| formula | symmetry | theory | remark | ΔEf [eV per atom] | measured |
|---|---|---|---|---|---|
| CsNa₂TaS₄ | I-42m | LDA | doubtful: it includes the strain energy of another functional's geometry | -1.2 | - |
| BaAgSbSe3 | P21/m | MACE-MPA-0 (machine-learned potential) | - | -0.8 | - |
| Mg₃Ir₂Ag | P4/mmm | r2SCAN | - | -0.3 | - |
| BaGa2Ge2 | I4/mmm | r2SCAN-L | doubtful: it includes the strain energy of another functional's geometry | -0.4 | - |
| ordered Sb₂Se₁.₂₅S₀.₂₅Te₁.₅ | Cm | rev-vdW-DF2 | - | -0.2 | - |
| CaHOF | Pmn2₁ | LDA | - | -2.9 | - |
| Al₃B₂As₅ | Imm2 | r2SCAN | - | -0.3 | - |
| In₄Sn₄Bi₃Sb | P3m1 | HSE06 | doubtful: it includes the strain energy of another functional's geometry | 0.1 | - |
| ordered Ag₃PTe₀.₅S₃.₅ | Pm | PBEsol+D3 | doubtful: it includes the strain energy of another functional's geometry | -0.2 | - |
| CdHgZn2S4 | I-4 | PET-OMAD-S (machine-learned potential) | - | -0.6 | - |
| ZrMnCu₄ | F-43m | HSE06 | doubtful: it includes the strain energy of another functional's geometry | -0.1 | - |
| Ag₃CuAl₂ | P4mm | PET-OMAD-S (machine-learned potential) | - | -0.1 | - |
| Bi₂InSbSTe₅ | Pm | rev-vdW-DF2 | - | -0.2 | - |
| LaCoSb₂ | P4/nmm | WC | doubtful: it includes the strain energy of another functional's geometry | -0.6 | - |
| Sc2Pt2Se7 | Fd-3m | LDA | doubtful: it includes the strain energy of another functional's geometry | -0.9 | - |
| RbI₃ | Pnma | PBEsol | - | -1.0 | formation enthalpy -345 kJ/mol (orthorhombic) |
| ordered KRhSe₁.₅S₀.₅ | Cm | HSE06 | - | -0.9 | - |
| Ti₃VC₂P₂ | P3m1 | PET-MAD-S 1.6 (machine-learned potential) | - | -1.1 | - |
| ordered AgInS₁.₅Te₀.₅ | C2 | BEEF-vdW | doubtful: it includes the strain energy of another functional's geometry | -0.4 | - |
| CoRhPtAl₄ | C2/m | LDA | doubtful: it includes the strain energy of another functional's geometry | -0.8 | - |
| Mg₂Rh₂Si | P4/mbm | MACE-MPA-0 (machine-learned potential) | - | -0.7 | - |
| MoRu3Al2 | Cmmm | WC | doubtful: it includes the strain energy of another functional's geometry | -0.5 | - |
| HfZrMoGe₂ | Cmmm | r2SCAN | - | -0.7 | - |
| LuH₂Br | R-3m | PET-OMAD-S+D3(BJ) (machine-learned potential) | - | -1.0 | - |
| Pd4Ni4SnGe3 | Fmm2 | PBEsol | - | -0.4 | - |
| Ti₃S₅Te | P31m | HSE06+D3(BJ) | doubtful: it includes the strain energy of another functional's geometry | -1.4 | - |
| Rb₂ZrCl₄Br₂ | I4/m | PBEsol | - | -1.9 | - |
| RhCu3Ga3 | P63/m | r2SCAN | - | -0.2 | - |
| Hf₄Ni₄Bi₃Sb | Fmm2 | r2SCAN | doubtful: it includes the strain energy of another functional's geometry | -0.4 | - |
| Ba3Mg6Cu2AgIn3 | Fmm2 | PBEsol | - | -0.2 | - |
| Au₄In₃Sb | Pmm2 | BLYP | - | -0.2 | - |
| BeHgPb₂S₄ | P-42m | r2SCAN | - | -0.5 | - |